Simulation summary

crystal  symmetry  system  theory  remark  result
(11-20) rhombohedral Zn3GeO4 surface  R3m, No. 160  6.8 Å thick film  PBEsol+D3(BJ)  -  VBM depth below vacuum 5.3 eV
ThCo2As2  -  (100) film, about 8 Å thick (on the ordered crystal's own axes)  DFT-LDA  -  net spin moment 0.1 Bohr magnetons per atom
zinc-blende MgSe  F-43m  (110) surface, 4.2 Å film  DFT (PBEsol)  -  VBM depth below vacuum 6.5 eV
(10-10) hexagonal HfNi2Sb surface  P63/mmc, No. 194  11.0 Å thick film  DFT (PBE)  -  work function 3.8 eV
cubic ordered Ba0.75Sr0.25F2  Pm-3m, No. 221  -  DFT-LDA  doubtful: it includes the strain energy of another functional's geometry  formation energy referenced to the Fm-3m phases of BaF2 and SrF2 10.77 meV per atom
TaAl  R-3m  (10-10) surface, 4.2 Å film  DFT (PBE)  -  near-Fermi-level density of states (DOS, window half-width ≈ 0.2 eV) 0.767 states/eV per atom
monoclinic ordered SnS1.8Se0.2  Cm, No. 8  -  PET-OMat-S (machine-learned potential)  doubtful: it includes the strain energy of another functional's geometry  ΔH_f -0.4 eV atom⁻¹
Mn2Fe2Ni3Pt9  I4/mmm  -  PET-OMat-S (machine-learned potential)  -  ΔH_f -0.3 eV atom⁻¹